Calculated properties

Crystal, Symmetry, Case, Theory, Remark, Result
Ta5W17GaTe, I4mm, -, DFT-r2SCAN, -, calculated band gap 0.0 eV
Ra2Sc5In3O2, I4/mmm, -, DFT-r2SCAN, -, density 5.90 g/cm³; energy above competing phases 45 meV/atom; cohesive energy 4.34 eV/atom; states at Fermi level 0.13 per eV per atom
alpha-osmium tetraphosphide, -, -, DFT-r2SCAN, -, volume 16 Å³ per atom
Mg5Zn2As2Te4, P-3m1, -, r2SCAN+rVV10, -, density 5.04 g/cm³; cohesive energy 2.98 eV/atom
Cs2AuN3, P4/mbm, -, r2SCAN+rVV10, -, formation energy -0.3 eV per atom
Sn2SbTe, R-3m, -, r2SCAN+rVV10, -, density 6.53 g/cm³; energy above competing phases 26 meV/atom; cohesive energy 3.18 eV/atom; states at Fermi level 0.35 per eV per atom
GdAg7V8F48, C2/m, -, DFT-r2SCAN, -, formation energy -2.7 eV per atom
elpasolite Rb2NaFeF6, -, -, "r2SCAN+U, with faces that a learned potential relaxed and DFT didn't", -, "formation energy of a 5 nm particle, from slabs that a learned potential relaxed and DFT didn't -2.912 eV per atom"
Mg5Zn2O7, R-3m, -, DD-r2SCANH with spin-orbit coupling, -, excess of the least direct gap over the band gap by DD-r2SCANH 0.00 eV
Ti8SnO, C2221, (001) slab, DFT-r2SCAN, -, work function 4.1 eV
Sn7Ge24MoTe32, R3m, -, r2SCAN+rVV10, -, largest atomic moment 2.66 μB; magnetisation 0.02 T; size of the spin polarisation at Fermi level 53 %; lead of parallel spins over the best other order 24 meV per magnetic atom
Na6Mg3Si4Se12, P2, (120) slab, r2SCAN+rVV10, perhaps lowered by a distortion, surface energy 0.6 J/m²
Sr3AlN3, P21/c, (100) slab, the study of adsorption in HSE06+D4 (starting from r2SCAN+rVV10's structures), -, adsorption energy of O by HSE06+D4 0.24 eV; adsorption energy of S by HSE06+D4 -2.55 eV; adsorption energy of O less that of S by HSE06+D4 2.78 eV
Cu2ZnSiSeS3, Cm, -, DFT-r2SCAN, -, formation energy -0.6 eV per atom
Zr6CuAu2, Fmmm, -, DFT-PBEsol, -, calculated band gap 0.0 eV
GdGaTiO5, Pbam, -, r2SCAN+U, the magnetic order is undecided, largest atomic moment 6.89 μB; magnetisation 0.00 T; lead of parallel spins over the best other order -1 meV per magnetic atom